r2SCAN-L gives Hg substituting for Na in NaTlO2 (I41/amd) (1 in 8) (remark: doubtful: it includes the strain energy of another functional's geometry) a substitution energy of 2.94 eV. HSE gives an orthorhombic PdNi3B2(110) slab (No. 42) (7.5 Å film) (remark: doubtful: the cells may differ in a second way, such as a distortion that only some of them made, so their differences needn't come from the stated change) a density of states within about 0.2 eV of the Fermi level of 0.304 states/eV per atom. PET-OMat-S (machine-learned potential) predicts that tetragonal TiTa2NbC4 (No. 123) (remark: without LO-TO splitting) has a highest zone-center phonon of 660 cm⁻¹. r²SCAN predicts that HgZn2Te3 (Pm) has a lattice constant a of 7.684 Å, a lattice constant b of 4.421 Å and a lattice constant c of 10.86 Å. GW (G₀W₀@r2SCAN) predicts that orthorhombic C2N2H5Cl (No. 36) has a computed band gap of 8.98 eV. As measured, BiFeO3 (R3c) has an ordered moment of 3.7 μB (perovskite, for Fe, neutron diffraction). DD-r2SCANH predicts that rhombohedral BiFeO3 (R3c) has a computed widest gap near the Fermi level of 2.762 eV, a computed gap between filled and empty levels of 2.762 eV and a largest spin moment on one atom of 4.053 μB. DFT-LDA gives rhombohedral CoI3 (No. 148) a computed smallest direct gap of 0.637 eV. AM05 predicts that neutral C_i in tetragonal MgLa2Au3Ga4 (No. 115) (30-atom cell) has a density of states within about 0.4 eV of the Fermi level of 0.443 states/eV per atom.